Simulation summary

| formula | symmetry | functional | result |
|---|---|---|---|
| GeHfO8Sn2 | C2/m | DFT (PBEsol) | volume 11.5 Å³/atom |
| AgH2N | P-42_1m | SevenNet-l3i5+D3(BJ) (machine-learned potential) | volume 9.0 Å³/atom |
| Sr2GeTe2F2 | P-4m2 | HSE06 hybrid DFT | formation energy -2.22 eV/atom |
| calcium indium phosphide (CaInP) | P3m1 | PET-OMAD-S (machine-learned potential) | formation energy -0.68 eV/atom |